compound; space group; functional; result
rhombohedral LaHf2Zn9; R-3m; r2SCAN; "ρ × λ (worst axis) 15.6 ×10⁻¹⁶ Ω m²; degree of spin polarization of the current -3 %"
tetragonal Y3PdCu2; P4/mmm; r2SCAN; ρ × λ (worst axis) 15.4 ×10⁻¹⁶ Ω m²
tetragonal Ba4PtAs; I4/mcm; r2SCAN; "ρ × λ (worst axis) 79.5 ×10⁻¹⁶ Ω m²; degree of spin polarization of the current -6 %"
tetragonal MgNiGe2; P4/nmm; r2SCAN; ρ × λ (worst axis) 48.0 ×10⁻¹⁶ Ω m²
monoclinic NiPdAu2Bi6; P21/c; r2SCAN+rVV10; ρ × λ (worst axis) 22.5 ×10⁻¹⁶ Ω m²
hexagonal Mg4RhPtGe2; P-6m2; r2SCAN; ρ × λ (worst axis) 406 ×10⁻¹⁶ Ω m²
Hf3NbAl2C2; P3m1; r2SCAN; ρ × λ (worst axis) 32.5 ×10⁻¹⁶ Ω m²
hexagonal YCu2Zn3; P6/mmm; r2SCAN; ρ × λ (worst axis) 12.1 ×10⁻¹⁶ Ω m²